DFT results

Formula & Theory & Remark & Result & measured \\
\hline
zinc tin antimonide (101) grown on Cu$_{3}$AsS$_{4}$(010) & r²SCAN+rVV10 & - & work of separation 0.64 J/m²; shortest distance across 2.46 Å; interface dipole -0.42 eV & - \\
CuAl(001) grown on titanium(0001) & r²SCAN+rVV10 & - & work of separation 3.66 J/m²; shortest distance across 2.55 Å; contact potential -0.70 eV & - \\
iridium(111) on top of lanthanum aluminate (11$\bar{2}$0) & r²SCAN+rVV10 & this method failed a lab check: a work of adhesion's change between two substrates & work of separation 1.36 J/m²; work of adhesion (at most twice the metal's surface energy) 1.36 J/m²; contact angle 122 degrees & - \\
sodium telluride (110) grown on zinc-blende boron nitride (110) & r²SCAN+rVV10 & - & work of separation 0.55 J/m²; shortest distance across 2.45 Å; interface dipole -1.14 eV & - \\
titanium trialuminide (001) grown on Zr$_{3}$Al$_{3}$C$_{5}$(0001) & r²SCAN+rVV10 & - & work of separation 2.81 J/m²; shortest distance across 2.62 Å; contact potential 1.52 eV & - \\
R-3m RbTbSe2(0001) on P3121 Se(10-10) & r²SCAN+rVV10 & - & work of separation 0.24 J/m²; shortest distance across 3.52 Å; interface dipole -1.81 eV & - \\
lead(001) on top of zinc blende-type silicon carbide (110) & r²SCAN+rVV10 & this method failed its lab check & work of separation 1.35 J/m²; work of adhesion (at most twice the metal's surface energy) 0.93 J/m²; contact angle 0 degrees & Pb on SiC: work of adhesion = 0.025 J/m² (ceramic, 603 K, liquid metal, reaction-bonded SiC, sessile drop contact angle) \\
sodium telluride (110) grown on aluminum nitride (10$\bar{1}$0) & r²SCAN+rVV10 & - & work of separation 1.23 J/m²; shortest distance across 2.34 Å; interface dipole -0.83 eV & - \\
hafnium disilicide (010) grown on Cu$_{3}$Al(001) & r²SCAN+rVV10 & - & work of separation 3.12 J/m²; shortest distance across 2.30 Å; contact potential -0.55 eV & - \\
bilayer LaTe$_{3}$ & r²SCAN+rVV10 & this method failed a lab check: work of separation & work of separation 0.349 J/m² & - \\
iridium(111) on top of yttrium fluoride (010) & r²SCAN+rVV10 & this method failed a lab check: a work of adhesion's change between two substrates & work of separation 0.41 J/m²; work of adhesion (at most twice the metal's surface energy) 0.41 J/m²; contact angle 149 degrees & - \\
t-HfO$_{2}$(100) grown on aluminum nitride (11$\bar{2}$0) & r²SCAN+rVV10 & - & work of separation 2.14 J/m²; shortest distance across 1.79 Å; interface dipole -1.62 eV & - \\